Calculated properties

| Crystal | Symmetry | System | Functional | Remark | Result |
|---|---|---|---|---|---|
| SiH/Ru(0001) adsorption system | - | - | rev-vdW-DF2 | - | minimum adsorbate–surface Si–Ru distance 2.38 Å; Si–H bond length in the adsorbate 1.50 Å |
| (100)-oriented NiO with a clean surface | - | etch step HCl(g) → Cl (on 1 Ni) + H (on 1 O) (HCl splitting its H-Cl bond, starting over Ni and O), 1.38 nm² cell | r2SCAN+rVV10 | no Hubbard U | ZPVE correction to ΔE_rxn (product relative to separated reactants) 0.14 eV |
| amorphous InGaZnO4 (cooled at 3 K/ps) | - | O atom (neighbours Ga at 1.81 Å (which has 4 O), Ga at 1.84 Å (4 O), Zn at 1.92 Å (4 O)), defect-free, quenched sample 4 | r2SCAN ΔSCF | not checked against measurements; a learned potential made the glass | O 1s binding energy relative to the average for oxygen in the defect-free film 0.13 eV |
| Si(100)-(2×1), with one OH and one H on each dimer, and every OH on the same side of the row | - | surface Si atom (bonded to O and 2 Si, and to O of the adsorbate; 1.4 Å below the adsorbate-free surface's top heavy atom) beside reacted acetylacetone (enol) (inserted into a surface Si-Si bond), coverage 0.85 per nm² | r2SCAN+rVV10 | other products may be lower | bonded Si–O distance 1.65 Å; shortest Si-Si bond distance 2.35 Å; longest Si–Si bond 2.36 Å; Si–O(ads) bond length 1.65 Å |
| Co(CH2CHCH)* → Co* + CH2CHCH* on the Co/Si-terminated CoSi(100) surface | - | - | harmonic transition-state theory on rev-vdW-DF2 | this method missed its lab check on barriers | 200 °C forward rate constant, log10(k/s⁻¹) -1.7; 300 °C forward rate constant, log10(k/s⁻¹) 0.8; 400 °C forward rate constant, log10(k/s⁻¹) 2.5; log10(k_rev/s⁻¹) at 300 °C, per site at unit coverages 5.9 |
| Ti(cyclo[CCHCHCHCH])(N(CH3)2)3 adsorbed on N/Ti-terminated TiN(100) | - | - | r2SCAN+rVV10//rev-vdW-DF2 | the same calculation in rev-vdW-DF2 missed its lab check | ΔE_form (ref. Ti(s), CH4(g), NH3(g), H2(g)) 8.33 eV |
| Al7BN8 | Cm | point defect Cl(N), an ordered alloy, on the 2a site with 1 B + 3 Al neighbours at a mean 1.83 Å | r2SCAN | this charge state isn't settled; may be far off, from a poor partition | net atomic charge of Cl from Bader analysis, defect charge state +2 -0.96 e; net atomic charge of Cl from Bader analysis, defect charge state 0 -1.03 e; net atomic charge of Cl from Bader analysis, defect charge state -2 -1.02 e |
| the gas-phase reaction RuCpI(CO)2 → RuCpI(CO) + CO | - | - | a collision-limit estimate on PBE0-D3(BJ) | not checked against measurements | upper limit of log10 k∞ (k∞ in s⁻¹) at 200 °C -2.1; upper limit of log10 k∞ (k∞ in s⁻¹) at 300 °C 1.5; upper limit of log10 k∞ (k∞ in s⁻¹) at 400 °C 3.9 |
| an O vacancy near the interface of Al2O3 on Al0.25Ga0.75N(0001) | - | 3.6 Å into the amorphous Al2O3 from interface 1, the Ga face, (0001), of Al0.25Ga0.75N against Al2O3, at a site bonded to 3 Al | HSE06 | one site in one model; this method missed its lab check | isotropic 27Al hyperfine splitting constant of the atom bearing the most spin density, in the +1 charge state 713.4 MHz |
| gas-phase electron-impact dissociative ionization e + Rh(C2H4)2 → Rh(C2H4)⁺ + C2H4 + 2e | - | - | ωB97M-V//ωB97X-D3(BJ) | not checked against measurements | thermodynamic energy threshold E_thr at 0 K 8.40 eV |
| In-Ga-Zn oxide (amorphous, 1:2:1 metal atomic ratio) | - | H atom (neighbours Zn at 1.66 Å (which has 4 O), In at 1.81 Å (4 O); nearest O at 2.44 and 2.62 Å) at an O vacancy holding one H (charge -1; as H on metal; the missing O was bonded to 1 In, 1 Ga and 1 Zn; nearest metals In at 2.0 Å, Zn at 2.1 Å, Ga at 2.6 Å, Ga at 3.2 Å and Zn at 3.5 Å) | r2SCAN | such values missed their lab check, which had only other elements; a learned potential made the glass; metals trap two of the electrons, and in HSE06 such forms are almost never as stable as charge +1; includes a lasting rearrangement of the glass | NQCC C_Q for ²H 0.088 MHz; quadrupolar asymmetry parameter ηQ 0.09 |
| the reaction Co(CH3CH(CH2)CH3)(tmeda)Cl* + H* → Co(tmeda)Cl* + CH3CH(CH3)CH3* on Al/Co-terminated CoAl(110) | - | tmeda: tetramethylethylenediamine | RPBE//rev-vdW-DF2 | a bond is so stretched that an adsorbate may be little more than its pieces; may include the slab's own magnetism; the barrier may be far too high, as the path may not begin at the reactant's lowest pose; the path may not begin at the reactant's pose; further bonds break past the saddle | transition-state energy relative to the separately adsorbed reactants 0.78 eV |
| aqueous cleavage of the Si-O bond of Si(OH)3-OH by HF with HCl | - | 3 further explicit waters, etchant at 1 mol/L, its parts already together, associative path | r2SCAN-D4/SMD//B3LYP-D4 | this method missed its lab check | relative Gibbs energy of the pre-reactive complex (25 °C, separated reactants as zero) 6.4 kJ mol⁻¹; G(TS1) − G(separated reactants) for Si–F bond formation with H transfer at 25 °C 52.6 kJ mol⁻¹; Gibbs energy change from the separated reactants to the first intermediate (adduct) at 25 °C 26.9 kJ mol⁻¹; TS2 free energy vs. free reactants (2 H transfers, 25 °C) 31.5 kJ mol⁻¹; Gibbs free energy of the second intermediate (adduct) relative to the separated reactants at 25 °C 17.3 kJ mol⁻¹; Gibbs free energy of the third intermediate (adduct) relative to the separated reactants at 25 °C 14.7 kJ mol⁻¹ |
| oxygen-deficient, aluminum-doped HfO2 in the polar Pca21 structure (compensating vacancies on 3.12% of O sites, dopants on 12.5% of cation sites and filling adjacent cation layers one by one along the c axis) | - | stress-free, Hf28Al4O62 cell | PBEsol | - | orientationally averaged static dielectric constant, clamped cell 22.9; clamped static relative permittivity along a (long axis) 19.7; κ along b (static, fixed strain) 25.1; static k value along the polar c axis at fixed strain 23.9 |
| decomposition of surface-bound BH3 to surface-bound BH2 and H on Mo(110) with 8.0 coadsorbed O atoms per nm² | - | 1.12 nm² cell | optB88-vdW//rev-vdW-DF2 | the same calculation in rev-vdW-DF2 missed its lab check on clean surfaces' barriers; any barrier to entering the layer is left out | apparent activation barrier, referenced to the gas-phase reactant -1.57 eV |
| (110)-oriented TiO2/GeO2 superlattice in the rutile structure | - | 1 and 3 cation planes in turn, stress-free, space group Pmmm, the ideal rutile cell's axes a ≤ b | r2SCAN+rVV10 | not checked against measurements | lattice parameter along the a axis 4.458 Å; length of lattice vector b 4.458 Å; lattice parameter c 2.889 Å; cell volume per formula unit 28.70 Å3 |
| alpha-quartz silicon dioxide | P3221 | F(O)-As(Si) complex, in its lowest form at each charge | DD-r2SCAN | the pair may not be bound; not checked against measurements | relaxation volume ΔV_rel of the +2 charge state, Fermi energy at the valence band edge -16.6 Å3; trace of the relaxation volume tensor for q = +2, EF at the CBM 24.7 Å3; sensitivity of the defect formation energy to biaxial tensile strain in the (001) plane, charge state +2, electron chemical potential at the VBM 81 meV/%; rate of change of the formation energy with uniaxial-stress tensile strain along [100], q = +2, Fermi energy at the valence band edge, lowest value over orientations -19 meV/%; strain coefficient of the formation energy (tension positive) for uniaxial loading along [100] with free lateral relaxation, most positive over orientations, charge +2, Fermi level at EV 85 meV/% |
| gas-phase reaction Al(dmap)I2 → AlI2 + dmap | - | dmap: 1-dimethylamino-2-propoxide | r2SCAN+rVV10//PBE0-D3(BJ) | not checked against measurements | reaction enthalpy at 298 K 532.6 kJ mol⁻¹ |
| 180° ferroelectric domain wall parallel to (010) in the polar orthorhombic (Pca2_1) phase of Hf0.5Zr0.5O2 | - | with the tetragonal pattern kept and the polar layers shifted by half a cell, cations ordered in planes that alternate along c, at +1% biaxial strain across the polar axis | HSE06 on r2SCAN+rVV10 geometries | not checked against measurements | domain-wall energy 262.5 mJ/m²; Eb for whole-wall migration by one step, oxygen staying within its cation tetrahedron 8.0 mJ/m² |
| amorphous Si3N4 with surface densities of 4.3 NH2 and 4.3 NH per nm² | - | reaction N-[C4H8O]* + Ru(EtCp)2 → N-Ru(EtCp)* + [C4H8O]EtCp* (Ru(EtCp)2 = bis(ethylcyclopentadienyl)ruthenium) at a full inhibitor layer of butanal (bound by butanal → C4H8O*; 0.9 per nm²), 1.16 nm² cell | r2SCAN+rVV10 | not checked against measurements; a structure isn't fully relaxed; from a constrained structure, not a true saddle; its edge-sharing tetrahedra may be unusually reactive; one patch of a glass that a learned potential made; the slab has a lower form | transition-state level, with the zero of energy at the separated reactants 4.91 eV; Ea from the adsorbed state 5.98 eV |
| the Al vacancy on Al-terminated D022 Al3Nb(101) | - | ideal cut, lowest-energy termination | RPBE | not checked against measurements; this ideal face wouldn't be stable in equilibrium | E_f,eff (300 °C, stoichiometric bulk reference) -0.47 eV |
| third transition state in the aqueous cleavage of the B-O bond of B(OH)2-OSi(OH)3 (a cluster model of borosilicate glass) by H2PO4⁻ | - | 3 further explicit waters, etchant at 1 mol/L, associative path; at this point: B-O breaks | B3LYP-D4/C-PCM | - | distance between the central B and the leaving O 1.885 Å; imaginary frequency magnitude 160 cm-1 |
| the gas-phase insertion SiHCl3 + SiH2 → SiH2ClSiHCl2 | - | - | ωB97X-D3(BJ) | - | activation entropy at 298 K and 1 bar relative to the separated reactants on the singlet surface -148.5 J/(mol K); ΔZPE‡ (singlet, relative to separated reactants) 9.1 kJ mol⁻¹ |
| a regular Si-O bond near the interface of amorphous SiO2 on amorphous InGaZnO4 (model 2) | - | 2.1 Å into the amorphous SiO2 from interface 1, total charge 0, reaction: Si-O + H2 → Si-H + H-O | HSE06 | one path at one site in one model; may include a change elsewhere in the stack; not checked against measurements | Ea,rev 0.93 eV |
| reaction Al(N(CH3)2)2(Cp)* → Al(N(CH3)2)2* + (Cp)* on Al-terminated RuAl(100) | - | - | rev-vdW-DF2 | - | dTS(Al-C), breaking bond 3.16 Å; TS imaginary mode frequency with a frozen slab (absolute value) 215 cm-1; net charge on the adsorbate at the saddle point (Bader partitioning) -1.12 e; zero-point energy correction to the forward activation energy -0.02 eV |
| Ba in place of Hf at the 180° domain wall on (010) in polar orthorhombic (Pca21) Hf0.5Zr0.5O2 | - | with the tetragonal pattern reversed and the polar layers in register, which is locally Pbca, cations ordered in planes that alternate along c, charge -2, defect at (0, 0, 0) of the non-polar parent's cell, one defect per 53 Å² of wall, wall moving with oxygen crossing the cation plane | HSE06 on r2SCAN+rVV10 geometries | not checked against measurements; uncorrected for its images' field, which can attract the wall | migration barrier for the domain-wall step through the defect, easier direction 0.743 eV; domain-wall step barrier through the defect, harder direction 0.875 eV; ΔE_barrier for the DW to pass the defect, overall, easier direction 1.030 eV; overall energy barrier for the domain wall to pass the defect, harder direction 1.162 eV |
| Cu(CF3C(O)CC(CF3)O)(cod) adsorbed on Cu(111) | - | cod: 1,5-cyclooctadiene | rev-vdW-DF2 | some starts fell apart, so it may be short-lived | net charge of the adsorbed species by Bader analysis -0.65 e; work-function difference between the surface with and without the adsorbate, one adsorbate per 1.41 nm² -0.49 eV; maximum harmonic vibrational wavenumber of the adsorbate 3075 cm-1 |
| YPdGa2 | Cmcm | r2SCAN structure, axes a < c < b | PBEsol + Boltzmann transport with a constant mean free path | the same calculation in r2SCAN missed its lab check | ordinary Hall coefficient for B ∥ a and ωcτ ≪ 1 at 295 K (RH < 0 for electrons) 3.34 ×10⁻¹⁰ m³/C; 295 K ordinary Hall coeff. (low field, B along b, − for electrons, + for holes) 6.59 ×10⁻¹⁰ m³/C; ordinary Hall coefficient R0 in the low-field limit (T = 295 K, H ∥ c, negative for electrons) 3.57 ×10⁻¹⁰ m³/C; direction-averaged initial slope dρ_H/dB of the ordinary Hall resistivity at 295 K (negative if electron-like) 4.50 ×10⁻¹⁰ m³/C |
| isolated Cu atom on defective free-standing ML GaSe (one V_Se, upper face) | - | where it lands from below | r2SCAN+rVV10 | - | Cu Bader charge 0.30 e; m_Hirshfeld(Cu) 0.01 Bohr magnetons; net spin moment 1 Bohr magnetons; nearest-neighbor Cu–Se distance 2.32 Å; nearest-neighbor Cu–Ga distance 2.46 Å |
| monoclinic cobalt diantimonide | P21/c | r2SCAN structure, axes b < a < c | LAK + Boltzmann transport with a constant relaxation time | the same calculation in r2SCAN missed its lab check on Hall coefficients for a constant mean free path; its Fermi surface is small, so slight doping could change this greatly; a component's sign depends on the scattering that is assumed | direction-averaged initial slope dρ_H/dB of the ordinary Hall resistivity at 295 K (negative if electron-like) 181 ×10⁻¹⁰ m³/C |
| [FeCl3(OH)]²⁻ anion in water | - | tetrahedral, quintet | ωB97M-V/SMD//B3LYP-D4 with no outer waters | - | smallest WBI between Fe and a bonded Cl atom 0.28; highest iron–chlorine Wiberg bond order 0.31; iron–hydroxo Wiberg bond order (WBO) 0.36 |
| gas-phase electron-impact dissociative ionization GaH3(CO) + e⁻ → GaH3⁺ (weakly bound complex) + CO + 2e⁻ | - | - | B2GP-PLYP-D3(BJ)//ωB97X-D3(BJ) | not checked against measurements | thermodynamic energy threshold E_thr at 0 K 10.45 eV |